DFT results

At the PBEsol level, Ta<sub>5</sub>NbMo<sub>6</sub> in Immm shows a formation enthalpy of -0.18 eV atom⁻¹.
According to HSE06, ordered SrS<sub>0.2</sub>Se<sub>0.8</sub> in I4/mmm has a length of lattice vector a of 4.404 Å, a c-axis lattice parameter of 31.11 Å, a density ρ of 4.327 g/cc, a ⟨d<sub>NN</sub>⟩ of 3.082 Å and a separation of the closest pair of atoms of 3.037 Å.
At the PBEsol level, MnCo<sub>2</sub>Ge in I4/mmm shows an atomic volume of 11.3 Å³/atom.
According to TPSS, A15 V<sub>3</sub>Al has an electronic density of states near the Fermi level (within about 0.4 eV) of 1.481 states/eV per atom.
According to PBEsol, CoCu2 in I4/mmm has an atomic volume of 11.0 Å³/atom.
According to HSE06, a (11-20)-oriented surface of diindium trioxide in R-3 (d<sub>slab</sub> = 11.1 Å) has a specific surface energy of 1.20 J m-2.
At the PET-MAD-S 1.6 (machine-learned potential) level, a neutral Si vacancy in Cu<sub>3</sub>Si<sub>2</sub> in R-3m (35-site supercell, μ_Si at the Si-rich limit) shows a defect formation enthalpy ΔH<sub>f</sub> of -0.30 eV.
At the PBEsol level, Hf substituting for Ta in TaAs in I41md (1 in 18) (remark: doubtful) shows a ΔE<sub>sub</sub> of -0.76 eV.
At the HISS level, a (110)-oriented surface of MnCo<sub>4</sub>Al<sub>5</sub> in P4/mmm (d<sub>slab</sub> = 4.0 Å) shows a net magnetic moment μ of 1.06 μB per atom.
At the HSE06 level, Ag2GeS2Se in Cmc21 shows a formation enthalpy of -0.30 eV atom⁻¹.
At the PBEsol level, CsKCdPbO<sub>4</sub> in P2/m shows an atomic volume of 16.7 Å³/atom.
At the SCAN+rVV10 level, P substituting for S (3-fold site) in Ag2Cr2SiS6 in C2/m (1 in 18) (remark: not the ground state; doubtful) shows a computed largest energy gap near the Fermi level of 0.334 eV.
At the WC level, the (0001) surface of Ni3AuBi8 in R-3 (7.5 Å film) (remark: doubtful: the cells may differ in a second way, such as a distortion that only some of them made, so their differences needn't come from the stated change) shows an E<sub>vac</sub> − E<sub>F</sub> of 4.08 eV.
At the HSE06 level, a (100)-oriented surface of Mg<sub>3</sub>S<sub>2</sub>Se in Immm (d<sub>slab</sub> = 5.6 Å) shows an electron affinity of 3.76 eV.
At the PBEsol level, niobium(II) sulfide in P-3m1 shows an electronic density of states near the Fermi level (within about 0.4 eV) of 0.607 states/eV per atom.
According to PBEsol, Al7P4As3 in R3 has an ε<sub>∞</sub> (isotropic average) of 8.845 and a mean long-wavelength refractive index of 2.974.